Calculated properties

Compound, Symmetry, Method, Remark, Result, experimental value
1T-HfTe2, "P-3m1, #164", r2SCAN+D3(BJ), without LO-TO splitting, highest-frequency Γ mode without LO–TO splitting 182 cm-1, -
ZrGe, "Pnma, #62", PBEsol, -, lowest optical phonon frequency at Γ (imaginary shown as negative) 105.0 cm-1, -
NbVW2, "P4/mmm, #123", SevenNet-l3i5 (machine-learned potential), -, average volume per atom 15.9 Å^3/atom, -
KCN, "Cc, #9", HSE06+BSE, -, binding energy of the lowest zero-momentum exciton 3.136 eV; E_opt (first bright exciton) 4.110 eV; n(589 nm) with excitonic effects 1.548, "KCN (Fm-3m): refractive index = 1.41 (single crystal, at 589 nm, 298 K)"